Simulation summary

compound; system; theory; remark; segregation-induced change in GB specific resistance [fΩ m²]; specific resistance [fΩ m²]; electron reflection coefficient R (mean) [%]; Landauer conductance per unit area [×10¹⁵ S/m²]
nickel at the Σ11 [1-10](332) symmetrical tilt grain boundary in body-centered cubic molybdenum; substituted for Mo, areal solute concentration 4.3 atoms/nm²; r2SCAN + Landauer transport; "this method missed its lab check on pure metals' clean boundaries; may not be converged"; -0.010; 0.904; 52.1; 0.5763
Ta-doped Σ5 (001) twist grain boundary of fcc Ir; substituted for Ir, areal solute concentration 1.35 atoms/nm²; r2SCAN + Landauer transport; "this method missed its lab check on pure metals' clean boundaries; may not be converged"; 0.072; 0.676; 57.8; 0.8551
Mg at the Σ = 5 (310)[001] symmetric tilt grain boundary in bcc W; substituted for W, areal solute concentration 1.26 atoms/nm²; PBEsol + SOC + Landauer transport; "the same calculation in r2SCAN missed its lab check on pure metals' clean boundaries; may not be converged"; 0.25; 1.49; 54.6; 0.3658
Mg substituting for Al at the (112)[1-10] symmetric tilt grain boundary in θ-CuAl2; 1.21 solute atoms per nm²; r2SCAN + Landauer transport; "this method missed its lab check on pure metals' clean boundaries; may include another fault beside the boundary; a lower structure may exist; may not be converged"; 0.021; 0.609; 37.7; 0.6195
Cu at the Σ9 (114)[1-10] symmetric tilt boundary in face-centred cubic Rh; substituted for Rh, areal solute concentration 0.82 atoms/nm²; PBEsol + Landauer transport; "the same calculation in r2SCAN missed its lab check on pure metals' clean boundaries; may not be converged"; 0.023; 0.441; 51.0; 1.155
nitrogen at the Σ17 (410)[001] symmetric tilt grain boundary in fcc copper; interstitial segregant, 1.26 atoms/nm² of boundary; r2SCAN + Landauer transport; "this method missed its lab check on pure metals' clean boundaries; may not be converged"; 0.184; 0.313; 26.2; 0.8382
Ni at the Σ3 (112)[1-10] symmetric tilt grain boundary in fcc Al; interstitial, 2.56 solute atoms per nm²; PBEsol + Landauer transport; "the same calculation in r2SCAN missed its lab check on pure metals' clean boundaries; the solute changed the boundary's structure; may not be converged"; 0.127; 0.423; 38.7; 0.9159
Co on the Si sublattice at the (113) twin in C54 TiSi2; coverage of 1.4 solute atoms per nm², with c the longest axis and a the shortest; PBEsol + Landauer transport; "the same calculation in r2SCAN missed its lab check on pure metals' clean boundaries; the solute changed the boundary's structure; may not be converged"; 0.23; 1.89; 53.1; 0.2815
Mo substituting for Ru at the Σ3 (111)[1-10] symmetric tilt grain boundary in CsCl-type RuAl; 6.49 solute atoms per nm²; r2SCAN + Landauer transport; "this method missed its lab check on pure metals' clean boundaries; may not be converged"; 1.43; 2.94; 80.3; 0.2734